First-principles data

cubic Laves phase HfV$_2$ | r2SCAN meta-GGA | Fermi velocity v$_F$: 2.23 10⁵ m/s
Y3Rh3Ga8 in Immm | r2SCAN meta-GGA | Fermi velocity v$_F$: 3.48 10⁵ m/s
MgSnY in #62 | r2SCAN meta-GGA | Fermi velocity v$_F$: 3.87 10⁵ m/s
NbV2 in Fd-3m | r2SCAN meta-GGA | Fermi velocity v$_F$: 1.71 10⁵ m/s
Au$_5$K in #191 | r2SCAN meta-GGA | Fermi velocity v$_F$: 10.69 10⁵ m/s
MgCu2-type BaRh$_2$ | r2SCAN meta-GGA | Fermi velocity v$_F$: 3.99 10⁵ m/s
CRe$_2$ in #194 | r2SCAN meta-GGA | Fermi velocity v$_F$: 8.62 10⁵ m/s
LaRu in Pnma | r2SCAN meta-GGA | Fermi velocity v$_F$: 2.34 10⁵ m/s
IrScY in #62 | r2SCAN meta-GGA | Fermi velocity v$_F$: 2.16 10⁵ m/s
La$_3$Ru$_3$U in #161 | r2SCAN meta-GGA | Fermi velocity v$_F$: 2.07 10⁵ m/s
ThOs2 in Fd-3m | r2SCAN meta-GGA | Fermi velocity v$_F$: 2.47 10⁵ m/s
Al$_2$Ge$_2$Sr$_3$ in #71 | r2SCAN meta-GGA | Fermi velocity v$_F$: 4.63 10⁵ m/s